First-principles data

formula  symmetry  case  theory  remark  result
amorphous indium gallium oxide with an atomic In:Ga ratio of 3:1  -  In atom (with a share of the trapped electrons; neighbours O at 2.10, 2.15 and 2.24 Å; nearest metal In at 2.95 Å; 3.26 Å from the defect) at interstitial H (charge -1; as a hydroxyl; nearest metals Ga at 2.3 Å, In at 2.7 Å, In at 2.8 Å, In at 2.9 Å and In at 3.1 Å)  HSE06 ΔSCF on r2SCAN geometries  not checked against measurements; a learned potential made the glass; metals trap two of the electrons, and in HSE06 such forms are almost never as stable as charge +1; includes a lasting rearrangement of the glass; without the cell's charged background, about 0.2 eV higher per unit of positive charge  indium 3d core-level binding energy minus its mean value in the film without defects -0.17 eV
a-InGaZnO (In:Ga:Zn = 3:1:1)  -  In atom (neighbours O at 2.06, 2.12, 2.12, 2.14 and 2.18 Å; nearest metal Zn at 3.02 Å), quenched sample no. 6, free of defects  HSE06 ΔSCF on r2SCAN geometries  not checked against measurements; a learned potential made the glass  indium 3d core-level binding energy minus its mean value in the film without defects -0.06 eV
a-InGaZnO (In:Ga:Zn = 2:1:3)  -  In atom (with a share of the trapped electrons; neighbours O at 2.13, 2.29, 2.34, 2.56 and 2.57 Å; nearest metal Zn at 2.61 Å; 2.85 Å from the defect) at interstitial H (charge -1; as a hydroxyl; nearest metals Zn at 2.5 Å, Zn at 2.6 Å, Zn at 2.6 Å, Ga at 2.7 Å and In at 2.7 Å)  HSE06 ΔSCF on r2SCAN geometries  not checked against measurements; a learned potential made the glass; it may ionize in a larger cell; metals trap two of the electrons, and in HSE06 such forms are almost never as stable as charge +1; without the cell's charged background, about 0.2 eV higher per unit of positive charge  indium 3d core-level binding energy minus its mean value in the film without defects -0.65 eV
a-InGaZnO (In:Ga:Zn = 2:3:1)  -  In atom (with a share of the trapped electrons; neighbours O at 2.17, 2.20 and 2.29 Å; nearest metal In at 2.92 Å; 4.08 Å from the defect) at an O vacancy holding one H (charge -1; as H on metal; the missing O was bonded to 2 In and 2 Ga; nearest metals Ga at 1.8 Å, In at 2.4 Å, Ga at 2.5 Å, In at 3.1 Å and In at 3.3 Å)  HSE06 ΔSCF on r2SCAN geometries  not checked against measurements; a learned potential made the glass; it may ionize in a larger cell; metals trap two of the electrons, and in HSE06 such forms are almost never as stable as charge +1; without the cell's charged background, about 0.2 eV higher per unit of positive charge  indium 3d core-level binding energy minus its mean value in the film without defects -0.63 eV
amorphous In-Zn oxide (In:Zn = 1:5)  -  In atom (neighbours O at 2.02, 2.08, 2.20, 2.24, 2.26 and 2.49 Å; nearest metal Zn at 2.85 Å; 2.74 Å from the defect) at interstitial H (charge +1; as a hydroxyl; nearest metals Zn at 2.4 Å, Zn at 2.4 Å, Zn at 2.6 Å, Zn at 2.6 Å and In at 2.7 Å)  HSE06 ΔSCF on r2SCAN geometries  not checked against measurements; a learned potential made the glass; without the cell's charged background, about 0.2 eV higher per unit of positive charge  indium 3d core-level binding energy minus its mean value in the film without defects -0.14 eV
zinc-blende InP  F-43m  Se on P's site next to a vacancy of In, charge -2, atom: In with 3 P at 2.55 to 2.56 Å and 1 Se at 2.65 Å, 2.6 Å from the defect  PBEsol ΔSCF on r2SCAN geometries  such values missed their lab check, which had only other elements; one k-point can split like atoms by about 0.3 eV  ΔEB(In 3d) relative to the perfect crystal -0.24 eV
amorphous In-Ga oxide (In:Ga = 2:1)  -  In atom (neighbours O at 2.09, 2.17, 2.18, 2.22 and 2.23 Å; H at 1.94 Å; nearest metal Ga at 3.09 Å; 1.94 Å from the defect) at an O vacancy holding two H (charge +2; as one H on metal and a hydroxyl; the missing O was bonded to 4 In; nearest metals In at 2.1 Å, In at 2.2 Å, In at 2.5 Å, In at 2.6 Å and Ga at 3.6 Å)  HSE06 ΔSCF on r2SCAN geometries  not checked against measurements; a learned potential made the glass; without the cell's charged background, about 0.2 eV higher per unit of positive charge  indium 3d core-level binding energy minus its mean value in the film without defects -0.11 eV
amorphous indium zinc oxide with an atomic In:Zn ratio of 2:1  -  In atom (neighbours O at 2.02, 2.08, 2.16 and 2.18 Å; H at 1.85 Å; nearest metal In at 3.17 Å; 1.85 Å from the defect) at an O vacancy with one H 3.1 Å away (charge -1; as H on metal; the missing O was bonded to 3 In; the metals nearest to the vacant site are In at 1.5 Å, In at 2.1 Å, In at 2.4 Å, Zn at 2.4 Å and In at 3.6 Å)  r2SCAN ΔSCF  not checked against measurements; a learned potential made the glass; it may ionize in a larger cell; metals trap two of the electrons, and in HSE06 such forms are almost never as stable as charge +1; includes a lasting rearrangement of the glass; without the cell's charged background, about 0.2 eV higher per unit of positive charge  indium 3d core-level binding energy minus its mean value in the film without defects -0.16 eV
a-InGaZnO (In:Ga:Zn = 2:1:1)  -  In atom (with a share of the trapped electrons; neighbours O at 2.09, 2.10, 2.21, 2.32 and 2.49 Å; nearest metal In at 2.89 Å; 4.07 Å from the defect) at interstitial H (charge -1; as a hydroxyl; nearest metals Zn at 2.6 Å, In at 2.7 Å, In at 3.0 Å, In at 3.1 Å and In at 3.1 Å)  HSE06 ΔSCF on r2SCAN geometries  not checked against measurements; a learned potential made the glass; metals trap two of the electrons, and in HSE06 such forms are almost never as stable as charge +1; includes a lasting rearrangement of the glass; without the cell's charged background, about 0.2 eV higher per unit of positive charge  indium 3d core-level binding energy minus its mean value in the film without defects -0.55 eV
amorphous HfO2 on amorphous InGa3Zn2O8  -  In atom (bonded to 3 O at 2.08 to 2.15 Å and 1 N at 2.17 Å; bonded to the added N; 6.0 Å into the amorphous InGa3Zn2O8 from the other interface) at N on O's site with added H (charge 0; 4.9 Å into the amorphous InGa3Zn2O8 from the interface) in a stack  HSE06 ΔSCF  atoms' shifts narrowly missed their lab check; one small model of the interface; includes a wider rearrangement of the stack  In 3d chemical shift relative to the same atom in the absence of the defect -0.18 eV
diamond cubic elemental silicon  -  nickel–indium defect pair (Niᵢ–In_Si), charge -1, atom: In with 4 Si at 2.53 Å and 1 Ni at 3.07 Å, part of the defect  PBEsol ΔSCF on r2SCAN geometries  such values missed their lab check, which had only other elements; one k-point can split like atoms by about 0.3 eV  ΔEB(In 3d) relative to In_Si (q = -1) 0.06 eV
InGaZnO₄ in a low-density amorphous state at 5.53 g/cm³  -  In atom (with a share of the trapped electrons; neighbours O at 2.11, 2.17, 2.21 and 2.54 Å; nearest metal Zn at 2.73 Å; 1.75 Å from the defect) at an O vacancy with one H 3.2 Å away (charge -1; as H on metal; the missing O was bonded to 3 In and 1 Ga; the metals nearest to the vacant site are Zn at 1.4 Å, In at 1.8 Å, In at 2.3 Å, Ga at 3.0 Å and Ga at 3.5 Å)  r2SCAN ΔSCF  not checked against measurements; a learned potential made the glass; metals trap two of the electrons, and in HSE06 such forms are almost never as stable as charge +1; includes a lasting rearrangement of the glass; without the cell's charged background, about 0.2 eV higher per unit of positive charge  indium 3d core-level binding energy minus its mean value in the film without defects -0.18 eV
amorphous indium zinc oxide with an atomic In:Zn ratio of 1:3  -  In atom (neighbours O at 2.01, 2.02, 2.09 and 2.16 Å; nearest metal Zn at 2.98 Å; 2.45 Å from the defect) at an O vacancy (charge +2; the missing O was bonded to 2 In and 2 Zn; nearest metals In at 2.4 Å, In at 2.5 Å, Zn at 2.5 Å, Zn at 2.9 Å and Zn at 2.9 Å)  HSE06 ΔSCF on r2SCAN geometries  not checked against measurements; a learned potential made the glass; without the cell's charged background, about 0.2 eV higher per unit of positive charge  indium 3d core-level binding energy minus its mean value in the film without defects 0.17 eV